Simulation summary

Al$_{3}$GaSbPAs$_{2}$ in Amm2, #38 by vdW-DF3-opt2 (remark: doubtful) → effective mass of electrons 0.16 m₀
Al$_{4}$Ga$_{2}$InSc$_{3}$N$_{10}$ in C2, #5 by DFT (r2SCAN) → effective mass of electrons 0.40 m₀
MoMgCaBaO$_{6}$ in F$\bar{4}$3m, #216 by DFT (PBEsol) → effective mass of electrons 1.02 m₀
Ag$_{2}$MgSiTeS$_{3}$ in Cm, #8 by mTASK → effective mass of electrons 0.32 m₀
K3Na3Cd3Sn2PbS12 in C2 by DFT (PBEsol) (remark: doubtful: it relaxed to a cell whose proportions differ from the given one's by over 8%) → effective mass of electrons 0.40 m₀
SrSbS$_{2}$I in P2$_{1}$/m, #11 by TASK → effective mass of electrons 0.38 m₀
Bi2In2Te5S in Pm by SCAN+rVV10 (remark: doubtful: the gap is so narrow that the bands may be inverted) → effective mass of electrons 0.23 m₀
Zn$_{3}$HgBe$_{2}$S$_{6}$ in C2, #5 by MS1 → effective mass of electrons 0.29 m₀
Zn$_{2}$CaRb$_{2}$S$_{4}$ in C2/m, #12 by DFT (PBEsol) → effective mass of electrons 0.27 m₀
CsKNaI3 in C2/m by DFT (r2SCAN) → effective mass of electrons 0.34 m₀
Ca2SnSiO6 in C2/m by WC → effective mass of electrons 0.40 m₀
GaInBaO$_{4}$ in Imma, #74 by MS-B86bl → effective mass of electrons 0.30 m₀